Calculations on trigonal NiAl₂ (space group #164) (-0.8% uniaxial strain along [0001]) with PET-MAD-S 1.6 (machine-learned potential) yield a ΔE vs. the undeformed cell of 0.717 meV atom⁻¹ and a σ_uniaxial (tensile > 0) of -2.180 GPa.
Calculations on monoclinic Ge₄N₄OS (space group #8) (+1% uniaxial strain along [010]) with SevenNet-0 (machine-learned potential) yield a ΔE vs. the undeformed cell of 0.573 meV atom⁻¹ and a σ_uniaxial (tensile > 0) of 1.229 GPa.
Calculations on trigonal CaZrO₃ (space group #156) (-1% biaxial strain in the (0001) plane) with DFT (LDA) yield a ΔE vs. the undeformed cell of 2.733 meV atom⁻¹ and an average in-plane stress (tensile positive) of -3.456 GPa.
Calculations on monoclinic Ir₂CoNi₅Si₈ (space group #6) (+1.5% biaxial strain in the (001) plane) with PET-OMat-S (machine-learned potential) yield a ΔE vs. the undeformed cell of 4.816 meV atom⁻¹ and an average in-plane stress (tensile positive) of 3.914 GPa.
With DFT-PBEsol, we obtain for rhombohedral Zn₂HfSnO₆ (space group #146) (+2% biaxial strain in the (0001) plane, other dimensions held) (remark: doubtful: the cells may differ in a second way, such as a distortion that only some of them made, so their differences needn't come from the stated change) a ΔE vs. the undeformed cell of 11.11 meV atom⁻¹ and an average in-plane stress (tensile positive) of 6.476 GPa.
With DFT-PBEsol, we obtain for hexagonal Na₂Be₃S₄ (space group #187) (-1.2% biaxial strain in the (0001) plane) a ΔE vs. the undeformed cell of 3.208 meV atom⁻¹ and an average in-plane stress (tensile positive) of -2.010 GPa.
With PET-OMat-S (machine-learned potential), we obtain for cuprite (Cu₂O) (+3% shear strain between [001] and [110]) a ΔE vs. the undeformed cell of -0.065 meV atom⁻¹ and a shear stress σ_s of -0.376 GPa.
With GFN1-xTB (tight binding), we obtain for SnSi7Ge8 (space group P-4m2) (+1.5% shear strain between [001] and [100]) a ΔE vs. the undeformed cell of 0.702 meV atom⁻¹ and a shear stress σ_s of 0.637 GPa.
With PET-OMAD-S (machine-learned potential), we obtain for ilmenite-type LiAsO₃ (+1.6% biaxial strain in the (0001) plane, other dimensions held) a ΔE vs. the undeformed cell of 5.919 meV atom⁻¹ and an average in-plane stress (tensile positive) of 5.926 GPa.
Calculations on rhombohedral YSc₄N₅ (space group #166) (-1.6% biaxial strain in the (10-10) plane) with PET-MAD-S 1.6 (machine-learned potential) yield a ΔE vs. the undeformed cell of 8.640 meV atom⁻¹ and an average in-plane stress (tensile positive) of -7.504 GPa.
Calculations on rhombohedral ordered NiGe₀.₂₅Si₀.₇₅ (space group #146) (+1% biaxial strain in the (0001) plane) with SevenNet-l3i5 (machine-learned potential) yield a ΔE vs. the undeformed cell of 0.893 meV atom⁻¹ and an average in-plane stress (tensile positive) of 1.166 GPa.
Calculations on monoclinic HfZrCoP (space group #11) (-2.25% uniaxial strain along [100], other dimensions held) with PET-OMat-S (machine-learned potential) yield a ΔE vs. the undeformed cell of 6.873 meV atom⁻¹ and a σ_uniaxial (tensile > 0) of -6.105 GPa.
With DFT-PBE, we obtain for CsNiCl3-type CsCdBr₃ (+2% uniaxial strain along [11-20]) a ΔE vs. the undeformed cell of 0.645 meV atom⁻¹ and a σ_uniaxial (tensile > 0) of 0.269 GPa.
Calculations on Cu2S (space group P43212) (+0.5% uniaxial strain along [110]) with DFT (r2SCAN) yield a ΔE vs. the undeformed cell of 0.085 meV atom⁻¹ and a σ_uniaxial (tensile > 0) of 0.377 GPa.
Calculations on tetragonal Ba₂HfS₄ (space group #139) (-0.75% biaxial strain in the (100) plane) with PET-MAD-S 1.6 (machine-learned potential) yield a ΔE vs. the undeformed cell of 1.396 meV atom⁻¹ and an average in-plane stress (tensile positive) of -1.087 GPa.
With r2SCAN+D3(BJ), we obtain for trigonal Se (space group #152) (-2.4% biaxial strain in the (0001) plane) (remark: doubtful: it relaxed to a cell whose proportions differ from the given one's by over 8%) a ΔE vs. the undeformed cell of 2.566 meV atom⁻¹ and an average in-plane stress (tensile positive) of -0.542 GPa.
Calculations on cubic La₃Tl (space group #221) (-1.2% biaxial strain in the (001) plane) with CHGNet 0.3.0 (machine-learned potential) yield a ΔE vs. the undeformed cell of 0.227 meV atom⁻¹ and an average in-plane stress (tensile positive) of -0.123 GPa.
With DFT-PBEsol, we obtain for rock-salt PbTe (space group Fm-3m) (+1.2% uniaxial strain along [001]) a ΔE vs. the undeformed cell of 1.788 meV atom⁻¹ and a σ_uniaxial (tensile > 0) of 1.417 GPa.
With vdW-DF-C09, we obtain for tetragonal PbTiO₃ (space group #99) (+1.2% biaxial strain in the (001) plane) a ΔE vs. the undeformed cell of 3.135 meV atom⁻¹ and an average in-plane stress (tensile positive) of 3.338 GPa.
Calculations on monoclinic Ti₂Sn₂S₅Se₃ (space group #6) (-2.4% uniaxial strain along [100], other dimensions held) with r2SCAN+D3(BJ) yield a ΔE vs. the undeformed cell of 4.919 meV atom⁻¹ and a σ_uniaxial (tensile > 0) of -2.877 GPa.
Calculations on CdI2-type SnSe₂ (-2.25% uniaxial strain along [0001]) with r2SCAN+rVV10 yield a ΔE vs. the undeformed cell of 1.235 meV atom⁻¹ and a σ_uniaxial (tensile > 0) of -0.645 GPa.
With rigid-ion Morse (force field), we obtain for rutile SnO2 (space group P42/mnm) (+1.5% uniaxial strain along [001]) a ΔE vs. the undeformed cell of 2.881 meV atom⁻¹ and a σ_uniaxial (tensile > 0) of 5.110 GPa.
Calculations on tetragonal ordered W₀.₈₇₅Mo₀.₁₂₅ (space group #115) (+3% uniaxial strain along [110]) with PET-OMat-S (machine-learned potential) yield a ΔE vs. the undeformed cell of 12.69 meV atom⁻¹ and a σ_uniaxial (tensile > 0) of 8.149 GPa.
Calculations on orthorhombic LiLa₄AuO₈ (space group #65) (+4.5% uniaxial strain along [001], other dimensions held) with PET-OMat-S (machine-learned potential) yield a ΔE vs. the undeformed cell of 22.26 meV atom⁻¹ and a σ_uniaxial (tensile > 0) of 10.30 GPa.